- scandium-doped anatase TiO2 (12 f.u. cell, 3 Ti → Sc, 1 additional Sc inserted interstitially), lowest in energy of the arrangements tried, cell shape and volume relaxed, space group P1, parent anatase cell axes with a ≤ b: DFT (LDA) (remark: the same calculation in PBEsol on the r2SCAN+rVV10 structure missed its lab check) ε∞,aa 5.95, clamped-ion permittivity along the b axis 5.68, optical permittivity ε∞ along c 5.48
- rutile TiO2 with 4 Al_Ti and 2 V_O per 12-f.u. cell, lowest arrangement found, stress-free, space group Pmma, the ideal rutile cell's axes a ≤ b: DFT (LDA) (remark: the same calculation in PBEsol on the r2SCAN+rVV10 structure missed its lab check) ε∞,aa 5.11, clamped-ion permittivity along the b axis 5.11, optical permittivity ε∞ along c 6.00
- rutile TiO2 supercell (8 formula units) with 1 Si substituting for Ti, fully strained epitaxial (101) film on MoO2, P1 phase, ideal rutile axes: DFT (LDA) (remark: the same calculation in PBEsol on the r2SCAN+rVV10 structure missed its lab check) ε∞,aa 5.80, clamped-ion permittivity along the b axis 6.01, optical permittivity ε∞ along c 7.73
- rutile-phase TiO2 containing 1 Al in place of Ti and 1 F in place of O per 8 formula units, most energetically favorable configuration examined, (110) film with -2% biaxial misfit strain, symmetry Cm, ideal rutile parent-cell axes a ≤ b: PBEsol on r2SCAN+rVV10 geometries (remark: this method missed its lab check) ε∞,aa 6.14, clamped-ion permittivity along the b axis 6.14, optical permittivity ε∞ along c 7.15
- TiO2 (anatase, 8 f.u.) with La on 1 of the Ti sites and Cl on 1 of the O sites, minimum-energy configuration among those tried, stress σ = 0, SG Cm, ideal anatase axes a ≤ b: DFT (LDA) (remark: the same calculation in PBEsol on the r2SCAN+rVV10 structure missed its lab check; the anatase cell is partly reconstructed; its symmetry isn't settled) ε∞,aa 6.20, clamped-ion permittivity along the b axis 5.61, optical permittivity ε∞ along c 5.69
- anatase TiO2:Ba (2 Ba replacing Ti, 2 O vacancies, 8-formula-unit cell), lowest-energy configuration in the search, zero-stress geometry, symmetry P-1, a ≤ b along the parent anatase axes: DFT-PBEsol (remark: the same calculation in PBEsol on the r2SCAN+rVV10 structure missed its lab check; the anatase cell is probably only metastable) ε∞,aa 4.73, clamped-ion permittivity along the b axis 4.31, optical permittivity ε∞ along c 4.84
- TiO2:W (rutile, 2 W_Ti and 1 V_Ti in 8 formula units), lowest-energy configuration found, zero stress, space group C2/m, axes of the ideal rutile cell with a ≤ b: DFT (LDA) (remark: the same calculation in PBEsol on the r2SCAN+rVV10 structure missed its lab check) ε∞,aa 6.92, clamped-ion permittivity along the b axis 6.92, optical permittivity ε∞ along c 7.17
- Al-doped anatase TiO2 with 1 Al on the Ti sublattice and 1 H at interstitial sites per 16 f.u., lowest in energy of the arrangements tried, cell shape and volume relaxed, space group P1, parent anatase cell axes with a ≤ b: DFT-PBEsol (remark: the same calculation in PBEsol on the r2SCAN+rVV10 structure missed its lab check) ε∞,aa 6.57, clamped-ion permittivity along the b axis 6.49, optical permittivity ε∞ along c 5.96